DFT results

## Zr3SeS5, two-dimensional crystal
GGA-PBEsol results
average nearest-neighbour interatomic distance: 2.562 Å
height difference Δz between the highest and lowest atoms: 3.071 Å
lattice constant a: 6.321 Å
Zr-site bond length averaged over the 6 nearest neighbours: 2.571 Å

## NaLiSbNbS6 in R3, on the lattice of NaLiPNbS6
GGA-PBE results
average nearest-neighbour interatomic distance: 2.474 Å
Sb-site bond length averaged over the 3 nearest neighbours: 2.467 Å